crystal	symmetry	case	theory	result
Ag8Mg15AuGa7TiS32	P1	-	r2SCANh	theoretical density 3.50 g cm⁻³
Li₄Ta₇TeO₂₂	R3̄, No. 148	-	r2SCANh	average volume per atom 12.0 A^3/atom
MgHfSi₂Te₆	R3, No. 146	-	DFT (r2SCAN)	theoretical density 5.29 g cm⁻³; energy relative to competing phases 8 meV per atom; cohesion energy 3.67 eV atom⁻¹
Cu₂MgTiO₄	C2/m, No. 12	-	DFT (r2SCAN)	electron self-trapping energy 0.05 eV; depth of the electron polaron state below the conduction band minimum 0.42 eV
Zr3Pd2InN	Fd-3m	-	DFT (PBEsol)	ΔE_f -1.06 eV atom⁻¹
Hf₂N₂Te	P4₂/nmc, No. 137	-	DFT (r2SCAN)	theoretical density 8.90 g cm⁻³; energy relative to competing phases -40 meV per atom; cohesion energy 6.60 eV atom⁻¹
ZrNb₂C₂	C2/m, No. 12	neutral carbon vacancy (V(C)), C-rich	DFT (r2SCAN)	defect formation energy 2.05 eV
Ca₃Ge₂S₂	R3̄m, No. 166	-	hybrid DFT (HSE06)	theoretical band gap E_g 0.68 eV